InGaZnO₄ (amorphous, quench rate = 270 K/ps), O atom (bonded to 3 In and 1 Ga at 1.84 to 2.31 Å), sample 4, generated by quenching, no defect introduced | r2SCAN with semicore states (remark: such values missed their lab check; a learned potential made the glass) | ¹⁷O NMR quadrupolar coupling parameter C_Q: 3.16 MHz